Simulation summary

According to RPBE//rev-vdW-DF2, the reaction Mo(C6H6)2* → Mo(cyclo[CCHCHCHCHCH])(C6H6)* + H* on Mo(110) precovered with 4.6 O per nm² (1.75 nm² cell) has a reaction barrier measured from the adsorbed reactant of 0.78 eV and an E_TS(covered) − E_TS(clean), both relative to the gas phase of 0.30 eV.